Calculated properties

tetragonal CaPdIn6 (space group P4/mmm, No. 123); r2SCAN; interband ε2 (0.5 eV) 60; interband ε2 (0.75 eV) 36; interband ε2 (1 eV) 27; interband ε2 (1.25 eV) 32; interband ε2 (1.5 eV) 27; interband ε2 (2 eV) 33
rhombohedral Mn2Co4GaGe (space group R-3m, No. 166); r2SCAN; interband ε2 (3 eV) 29; interband ε2 (5 eV) 7.6